DFT results

strontium dithionate [R-3, No. 148]
functional: G0W0@r2SCAN (with r2SCAN's spin-orbit coupling added)
computed direct QP gap (G₀W₀+SOC): 8.58 eV
computed energy difference between the lowest direct and fundamental quasiparticle gaps (G₀W₀ including spin–orbit coupling): 0.09 eV

ScGaO<sub>3</sub> [R3c, No. 161]
functional: G0W0@r2SCAN (with r2SCAN's spin-orbit coupling added)
computed direct QP gap (G₀W₀+SOC): 6.23 eV
computed energy difference between the lowest direct and fundamental quasiparticle gaps (G₀W₀ including spin–orbit coupling): 0.00 eV

MgBe3Te4 [P-4m2]
functional: G0W0@r2SCAN (with r2SCAN's spin-orbit coupling added)
computed direct QP gap (G₀W₀+SOC): 3.07 eV
computed energy difference between the lowest direct and fundamental quasiparticle gaps (G₀W₀ including spin–orbit coupling): 0.00 eV

Ba<sub>2</sub>Ge<sub>4</sub>Te<sub>3</sub>Se<sub>7</sub> [Cc, No. 9]
functional: G0W0@r2SCAN (with r2SCAN's spin-orbit coupling added)
computed direct QP gap (G₀W₀+SOC): 1.87 eV
computed energy difference between the lowest direct and fundamental quasiparticle gaps (G₀W₀ including spin–orbit coupling): 0.00 eV

BaTa2O6 [Fm-3m]
functional: G0W0@r2SCAN (with r2SCAN's spin-orbit coupling added)
computed direct QP gap (G₀W₀+SOC): 3.54 eV
computed energy difference between the lowest direct and fundamental quasiparticle gaps (G₀W₀ including spin–orbit coupling): 0.00 eV

ordered Hg<sub>0.2</sub>Cd<sub>0.8</sub>Te [R3m, No. 160]
functional: G0W0@r2SCAN (with r2SCAN's spin-orbit coupling added)
computed direct QP gap (G₀W₀+SOC): 0.97 eV
computed energy difference between the lowest direct and fundamental quasiparticle gaps (G₀W₀ including spin–orbit coupling): 0.00 eV

Ba<sub>2</sub>In<sub>4</sub>AsP<sub>3</sub> [P3m1, No. 156]
functional: G0W0@r2SCAN (with r2SCAN's spin-orbit coupling added)
computed direct QP gap (G₀W₀+SOC): 0.64 eV
computed energy difference between the lowest direct and fundamental quasiparticle gaps (G₀W₀ including spin–orbit coupling): 0.00 eV

chalcopyrite lithium aluminum telluride
functional: G0W0@r2SCAN (with r2SCAN's spin-orbit coupling added)
computed direct QP gap (G₀W₀+SOC): 3.53 eV
computed energy difference between the lowest direct and fundamental quasiparticle gaps (G₀W₀ including spin–orbit coupling): 0.00 eV

ZnGa<sub>2</sub>GeN<sub>4</sub> [Pc, No. 7]
functional: G0W0@r2SCAN (with r2SCAN's spin-orbit coupling added)
computed direct QP gap (G₀W₀+SOC): 3.25 eV
computed energy difference between the lowest direct and fundamental quasiparticle gaps (G₀W₀ including spin–orbit coupling): 0.00 eV

calcium metavanadate [I4mm, No. 107]
functional: G0W0@r2SCAN
computed direct QP gap (G₀W₀+SOC): 1.27 eV
computed energy difference between the lowest direct and fundamental quasiparticle gaps (G₀W₀ including spin–orbit coupling): 0.00 eV

ilmenite-type zinc metasilicate
functional: G0W0@r2SCAN (with r2SCAN's spin-orbit coupling added)
computed direct QP gap (G₀W₀+SOC): 7.09 eV
computed energy difference between the lowest direct and fundamental quasiparticle gaps (G₀W₀ including spin–orbit coupling): 0.21 eV

TaNbO2I4 [P1]
functional: G0W0@r2SCAN (with r2SCAN's spin-orbit coupling added)
computed direct QP gap (G₀W₀+SOC): 1.81 eV
computed energy difference between the lowest direct and fundamental quasiparticle gaps (G₀W₀ including spin–orbit coupling): 0.10 eV

In<sub>2</sub>Te<sub>3</sub>Se<sub>2</sub> [C2/m, No. 12]
functional: G0W0@r2SCAN (with r2SCAN's spin-orbit coupling added)
computed direct QP gap (G₀W₀+SOC): 1.87 eV
computed energy difference between the lowest direct and fundamental quasiparticle gaps (G₀W₀ including spin–orbit coupling): 0.19 eV

ZnAlBiTe [R3m, No. 160]
functional: G0W0@r2SCAN (with r2SCAN's spin-orbit coupling added)
computed direct QP gap (G₀W₀+SOC): 0.69 eV
computed energy difference between the lowest direct and fundamental quasiparticle gaps (G₀W₀ including spin–orbit coupling): 0.00 eV

Cs<sub>2</sub>AlTi<sub>2</sub>BO<sub>8</sub> [Pna2<sub>1</sub>, No. 33]
functional: G0W0@r2SCAN (with r2SCAN's spin-orbit coupling added)
computed direct QP gap (G₀W₀+SOC): 6.91 eV
computed energy difference between the lowest direct and fundamental quasiparticle gaps (G₀W₀ including spin–orbit coupling): 0.00 eV

pyrite-type tin dioxide
functional: G0W0@r2SCAN (with r2SCAN's spin-orbit coupling added)
computed direct QP gap (G₀W₀+SOC): 3.01 eV
computed energy difference between the lowest direct and fundamental quasiparticle gaps (G₀W₀ including spin–orbit coupling): 0.10 eV

half-Heusler LiInSi
functional: G0W0@r2SCAN (with r2SCAN's spin-orbit coupling added)
computed direct QP gap (G₀W₀+SOC): 1.24 eV
computed energy difference between the lowest direct and fundamental quasiparticle gaps (G₀W₀ including spin–orbit coupling): 0.67 eV

Zn<sub>5</sub>BeSe<sub>4</sub>Br<sub>4</sub> [Cmm2, No. 35]
functional: G0W0@r2SCAN (with r2SCAN's spin-orbit coupling added)
computed direct QP gap (G₀W₀+SOC): 3.92 eV
computed energy difference between the lowest direct and fundamental quasiparticle gaps (G₀W₀ including spin–orbit coupling): 0.00 eV

chalcopyrite cadmium silicon arsenide
functional: G0W0@r2SCAN (with r2SCAN's spin-orbit coupling added)
computed direct QP gap (G₀W₀+SOC): 1.53 eV
computed energy difference between the lowest direct and fundamental quasiparticle gaps (G₀W₀ including spin–orbit coupling): 0.00 eV

PbSn<sub>3</sub>O<sub>8</sub> [P2, No. 3]
functional: G0W0@r2SCAN (with r2SCAN's spin-orbit coupling added)
computed direct QP gap (G₀W₀+SOC): 2.49 eV
computed energy difference between the lowest direct and fundamental quasiparticle gaps (G₀W₀ including spin–orbit coupling): 0.00 eV

HgGeS [Cmc2<sub>1</sub>, No. 36]
functional: G0W0@r2SCAN (with r2SCAN's spin-orbit coupling added)
computed direct QP gap (G₀W₀+SOC): 0.80 eV
computed energy difference between the lowest direct and fundamental quasiparticle gaps (G₀W₀ including spin–orbit coupling): 0.00 eV

Na2BiSbSe4 [C2]
functional: G0W0@r2SCAN (with r2SCAN's spin-orbit coupling added)
computed direct QP gap (G₀W₀+SOC): 0.80 eV
computed energy difference between the lowest direct and fundamental quasiparticle gaps (G₀W₀ including spin–orbit coupling): 0.12 eV

2H-molybdenum diselenide
functional: G0W0@r2SCAN (with r2SCAN's spin-orbit coupling added)
computed direct QP gap (G₀W₀+SOC): 1.71 eV
computed energy difference between the lowest direct and fundamental quasiparticle gaps (G₀W₀ including spin–orbit coupling): 0.44 eV

Cs<sub>4</sub>KSiBiAs<sub>2</sub> [P2<sub>1</sub>/m, No. 11]
functional: G0W0@r2SCAN (with r2SCAN's spin-orbit coupling added)
computed direct QP gap (G₀W₀+SOC): 1.32 eV
computed energy difference between the lowest direct and fundamental quasiparticle gaps (G₀W₀ including spin–orbit coupling): 0.12 eV

rhombohedral aluminum carbide [R-3m, No. 166]
functional: G0W0@r2SCAN
computed direct QP gap (G₀W₀+SOC): 3.11 eV
computed energy difference between the lowest direct and fundamental quasiparticle gaps (G₀W₀ including spin–orbit coupling): 0.71 eV

NaSrVSiO<sub>6</sub> [F-43m, No. 216]
functional: G0W0@r2SCAN (with r2SCAN's spin-orbit coupling added)
computed direct QP gap (G₀W₀+SOC): 2.13 eV
computed energy difference between the lowest direct and fundamental quasiparticle gaps (G₀W₀ including spin–orbit coupling): 0.00 eV

MgInAlS4 [Imma]
functional: G0W0@r2SCAN (with r2SCAN's spin-orbit coupling added)
computed direct QP gap (G₀W₀+SOC): 2.65 eV
computed energy difference between the lowest direct and fundamental quasiparticle gaps (G₀W₀ including spin–orbit coupling): 0.00 eV

Cd<sub>2</sub>GeSiAs<sub>4</sub> [I-4, No. 82]
functional: G0W0@r2SCAN (with r2SCAN's spin-orbit coupling added)
computed direct QP gap (G₀W₀+SOC): 0.98 eV
computed energy difference between the lowest direct and fundamental quasiparticle gaps (G₀W₀ including spin–orbit coupling): 0.00 eV

Mg<sub>2</sub>CdSeS<sub>2</sub> [Cmc2<sub>1</sub>, No. 36]
functional: G0W0@r2SCAN (with r2SCAN's spin-orbit coupling added)
computed direct QP gap (G₀W₀+SOC): 4.07 eV
computed energy difference between the lowest direct and fundamental quasiparticle gaps (G₀W₀ including spin–orbit coupling): 0.00 eV

ordered Cd<sub>0.5</sub>Zn<sub>0.5</sub>Te [P-4m2, No. 115]
functional: G0W0@r2SCAN (with r2SCAN's spin-orbit coupling added)
computed direct QP gap (G₀W₀+SOC): 1.80 eV
computed energy difference between the lowest direct and fundamental quasiparticle gaps (G₀W₀ including spin–orbit coupling): 0.00 eV

Hf(TeO3)2 [P21/c]
functional: G0W0@r2SCAN (with r2SCAN's spin-orbit coupling added)
computed direct QP gap (G₀W₀+SOC): 5.21 eV
computed energy difference between the lowest direct and fundamental quasiparticle gaps (G₀W₀ including spin–orbit coupling): 0.00 eV

Sc<sub>2</sub>SeS<sub>2</sub> [Immm, No. 71]
functional: G0W0@r2SCAN (with r2SCAN's spin-orbit coupling added)
computed direct QP gap (G₀W₀+SOC): 2.96 eV
computed energy difference between the lowest direct and fundamental quasiparticle gaps (G₀W₀ including spin–orbit coupling): 0.48 eV